Simulation summary

stannite Cu2ZnSiS4 in I-42m | AMSET without the carriers' screening of phonons (r2SCAN's bands fitted to HSE06's, with spin-orbit coupling) | relative contribution of polar optical phonons to hole scattering in the pure crystal at 600 K: 98 % | p-type power factor anisotropy at 600 K (AMSET, best-axis peak over worst-axis value at the same doping): 2.1 | maximum p-type power factor along the best axis at 600 K from AMSET: 20.8 μW/(cm K²) | hole conductivity σ_p from AMSET (10¹⁹ holes/cm³, 600 K): 15 S/cm | μ_h (p = 10¹⁹ cm⁻³, 600 K, AMSET): 9 cm²/(V s)
Ba2Sn3O8 in C2/m, start: r²SCAN | GW (G₀W₀@r2SCAN) | theoretical E_gap: 4.51 eV
HfBaSi₃O₉ in P-6c2, no. 188 | r²SCAN | heat of formation: -3.31 eV per atom
spinel Rh₂MgO₄, temperature: 300, mass of: Mg, mass: 65.4 | Boltzmann equation in r2SCAN, with Mg's mass set to 65.4 | average lattice thermal conductivity at room temperature (BTE, r2SCAN) with the atomic mass of one element changed: 49.49 W m⁻¹ K⁻¹ | largest principal value of the r2SCAN BTE lattice thermal conductivity tensor at room temperature with the mass of one element artificially altered: 49.49 W m⁻¹ K⁻¹ | minimum over directions of the lattice thermal conductivity κ_l at room temperature from r2SCAN Boltzmann transport with mass substitution on one element: 49.49 W m⁻¹ K⁻¹ | ratio of maximum to minimum directional lattice thermal conductivity at room temperature from the Boltzmann transport equation with r2SCAN and an altered atomic mass for one element: 1.00 | direction-averaged κ_L at room temperature without isotope scattering (r2SCAN phonon BTE, modified atomic mass for one element): 52.90 W m⁻¹ K⁻¹ | average frequency-normalised phonon broadening at room temperature from Boltzmann transport in r2SCAN with a modified mass for one element: 0.32 %
Be2Si2AsP3 in C2 | PBEsol, on the structure from r2SCANh, of the electrons alone, at long wavelengths | n (PBEsol): 3.158 | Δn (PBEsol): 0.040
LiSnI3 in Cmc21 | HSE06+D3 | theoretical lowest direct bandgap: 2.84 eV | density ρ: 4.92 g/cc | ΔE vs. competing phases: 40 meV per atom
SmAuGa in Pnma | r²SCAN | volume: 21.4 A^3/atom
Sc₃Sb₂Se in P-3m1, no. 164 | r2SCAN+rVV10 | heat of formation: -1.36 eV per atom
CrZnP₂O₇ in P2₁/c, no. 14, temperature: 300, grain: 50 | Boltzmann equation in r2SCAN+U (remark: without scattering by spins) | Tr(κ_ph)/3 at room temperature from the phonon Boltzmann equation at the r2SCAN+U level: 2.29 W m⁻¹ K⁻¹ | κ_lat along the lowest-conductivity axis (T = 300 K, BTE, r²SCAN+U): 1.32 W m⁻¹ K⁻¹ | lattice thermal conductivity anisotropy κ_max/κ_min at room temperature (r2SCAN+U, BTE): 2.31 | r2SCAN+U direction-averaged lattice thermal conductivity κ_L for 50 nm grains at room temperature: 1.8 W m⁻¹ K⁻¹
pyrite-type PbO₂ | r2SCAN, with independent particles | imaginary part of the film's refractive index at 365 nm: 0.67 | index of refraction of the film at 365 nm: 2.74
Nb₂Mg₃O₈ in I4₁/a, no. 88 | r²SCAN | volume: 11.3 A^3/atom
Nb₃Sr₄O₁₀ in I4/mmm, no. 139 | r2SCAN+rVV10 | theoretical E_gap: 0.00 eV
Mn₃Rb₂O₄ (221) in C2/c, no. 15 | r²SCAN | surface energy per unit area: 0.47 J/m^2
Ta₃LuO₉ in P2₁/m, no. 11 | r²SCAN | heat of formation: -3.29 eV per atom
LiRbTe in P4/nmm, no. 129 | AMSET without the carriers' screening of phonons (r2SCAN's bands fitted to HSE06's, with spin-orbit coupling) | AMSET hole drift mobility at T = 600 K: 4 cm²/(V s) | AMSET-calculated p-type power factor maximized over carrier concentration at 600 K: 1.7 μW/(cm K²) | S (AMSET, p = 10¹⁹ cm⁻³, T = 600 K): 373 μV/K | dimensionless figure of merit at 600 K, optimized over hole concentration, for an assumed phonon thermal conductivity: 0.10 | AMSET hole mobility along the second-best axis at 600 K: 6 cm²/(V s) | polar optical phonon scattering rate of holes in the pure crystal at 600 K: 475.8 per ps
LiCu2TaSe4 in P-42m | HSE | heat of formation: -0.83 eV per atom
Ni₂CaLiGe₂ (012) in Pmn2₁, no. 31, non-spin-polarized | r²SCAN | surface energy per unit area: 0.99 J/m^2
Al₂InF₉ in P321, no. 150 | r²SCAN | lattice thermal conductivity along the a axis at room temperature from the Boltzmann transport equation with r2SCAN: 3.24 W m⁻¹ K⁻¹ | κ_L along b at room temperature (r2SCAN, phonon BTE): 3.24 W m⁻¹ K⁻¹ | κ_ph ∥ c (300 K, BTE, r2SCAN): 5.20 W m⁻¹ K⁻¹ | κ-weighted median phonon MFP (r2SCAN, BTE, 300 K): 14.7 nm | isotopically pure average lattice thermal conductivity at room temperature (r2SCAN, BTE): 3.90 W m⁻¹ K⁻¹ | 4ph scattering rate Γ_4ph normalised by the total rate for heat-carrying modes at room temperature (BTE with r2SCAN force constants): 10.0 %
ScHf2NbCo8 in R3m, (0001) surface | r²SCAN | surface energy per unit area: 2.39 J/m^2
Ga₁₂FeTb₄ in Im-3m, no. 229 | r²SCAN | density ρ: 8.12 g/cc | ΔE vs. competing phases: 9 meV per atom | DOS at the Fermi level: 0.25 per eV per atom
MnLaSi in P4/nmm, no. 129 | Meep, on r2SCAN | ER of the wire-grid polarizer (WGP) at 365 nm: 24.5 dB | wire-grid polarizer transmittance at 365 nm: 65 %
GaTlCl₄ (110) in Pnma, no. 62 | r²SCAN (remark: perhaps lowered by a distortion) | surface energy per unit area: 0.10 J/m^2
Sn₂Pr₂O₇ pyrochlore | TASK (remark: 4f levels left out) | excess of the minimum direct energy gap over E_g (DFT, TASK functional): 0.00 eV
ScTi4N5 in Immm | r²SCAN | relative spread of the superconducting gap over the Fermi surface (r2SCAN, with any SOC correction): 52 % | clean-limit London penetration depth (r2SCAN, with any spin-orbit correction): 42 nm | clean-limit coherence length (r2SCAN, with any SOC correction): 59 nm | electron–phonon coupling constant times mean square phonon energy (r2SCAN, including any spin–orbit correction): 1154 meV² | logarithmic average phonon frequency ω_log in r2SCAN, including any spin-orbit correction: 32.6 meV